DFT results

According to optB88-vdW//r2SCAN+rVV10, the reaction [C4H9S]* + HfCp2Me2 → Me* + [C4H9S]Hf(C5H5)2Me (HfCp2Me2 = bis(cyclopentadienyl)dimethylhafnium) at a full inhibitor layer of butanethiol (bound by BuSH → C4H9S* + ½ H2; 6.1 per nm²) on clean (110) facet of W (in-plane cell area 1.48 nm²) (remark: not checked against measurements; from a constrained structure, not a true saddle) has a transition-state energy relative to the separated reactants of 8.39 eV and an energy barrier with respect to the adsorbed state of 8.98 eV.

According to ωB97M-V//r2SCAN+rVV10, the reaction C6H6N* + H* → aniline at a full inhibitor layer of aniline (bound by aniline + NH2* → C6H6N* + NH3; 3.8 per nm²) on aminated m-HfO₂(001) slab carrying bridge-bonded NH₂ (3.8 nm⁻²) and bridge-bonded OH (3.8 nm⁻²) (in-plane cell area 1.06 nm²) (remark: r2SCAN+rVV10 missed its lab check on layers' densities and losses; the slab has a lower form) has an energy barrier of 0.93 eV, a reaction energy ΔE, products in the adsorbed state of -0.03 eV, a reaction energy with products at infinite separation of 1.82 eV and a gaseous product desorption energy of 1.85 eV.

According to transition-state theory on r2SCAN+rVV10, the reaction [C5HF6O2]* + Mo(CO)6 → [C5HF6O2]Mo(CO)5* + CO at a full inhibitor layer of hexafluoroacetylacetone (enol) (bound by Hhfac → C5HO2F6* + ½ H2; 2.8 per nm²), less one molecule per cell, on TiN(100) (clean surface) (in-plane cell area 1.78 nm², pressure of the gas 10 Pa) (remark: not checked against measurements; from a constrained structure, not a true saddle; its electronic state is in doubt; with estimated vibrations) has a log10 of the forward prefactor in s⁻¹ at 250 °C, with the adsorbed state as the initial state of 13.1 and a log10 of the surface reaction rate constant relative to the adsorbed state, k in s⁻¹, T = 250 °C of -16.0.

At the HSE06-D3(BJ)//r2SCAN+rVV10 level, the reaction Ru(EtCp)* + H2 → RuH(EtCp)* + H* (with that H on an atom that held the fragment) on product state of O-H* + Ru(EtCp)(NC4H4) → O-Ru(EtCp)* + pyrrole on a-SiO₂ at 4.1 OH nm⁻² (in-plane cell area 1.45 nm²) (remark: not checked against measurements; one patch of a glass that a learned potential made; the precursor's own reaction is doubtful; the slab has a lower form) shows a reaction energy to the adsorbed products, relative to the separated reactants of 0.40 eV.